| Crystal | Space group | Case | expt. | Theory | Remark | γ_surf [J/m²] |
|---|---|---|---|---|---|---|
| hcp Ag | P63/mmc | (0001) surface | Ag (Fm-3m): mean surface energy = 1.14 J/m² (crystal-vapour) | r2SCAN meta-GGA | - | 0.9 |
| cubic AuGe32Si31 | P-43m | (111) slab | - | r2SCAN meta-GGA | - | 1.4 |
| monoclinic Mg2RhGe2 | C2/m | (20-1) slab | - | r2SCAN meta-GGA | - | 0.8 |
| rhombohedral CaTi11B24 | R-3m | (01-11) slab | - | r2SCAN meta-GGA | - | 3.2 |
| hexagonal MnNiAs | P-62m | (11-21) slab | - | r2SCAN meta-GGA | - | 1.0 |
| hexagonal NaAg5 | P6/mmm | (30-31) slab | - | r2SCAN meta-GGA | - | 0.8 |
| SrRh3P2 | C2/m | (001) surface | - | GGA-PBEsol | - | 1.4 |
| monoclinic BiSb3Se6 | P2_1/m | (001) slab | - | r2SCAN+rVV10 | - | 0.2 |
| monoclinic Mn2Ge3O8 | C2/m | (111) slab | - | r2SCAN+U | - | 1.0 |
| β-NaVO3 | Pnma | (101) surface | - | r2SCAN+rVV10 | perhaps lowered by a distortion | 0.5 |
| orthorhombic Ba2Al3Si | Pmm2 | (010) slab | - | r2SCAN meta-GGA | - | 0.8 |
| Sc2CoAgSn2 | P3m1 | (0001) surface | - | r2SCAN+rVV10 | - | 1.5 |
| tetragonal Er5Tl3 | I4/mcm | (310) slab | - | r2SCAN+rVV10 | - | 1.3 |
| trigonal SrAl2Ge2 | P-3m1 | (10-12) slab | - | r2SCAN meta-GGA | - | 0.8 |
| monoclinic KNa3Al4S6 | C2/m | (10-1) slab | - | r2SCAN+rVV10 | - | 0.6 |
| L12 Pt3Ag | Pm-3m | (221) surface | - | r2SCAN+rVV10 | - | 2.0 |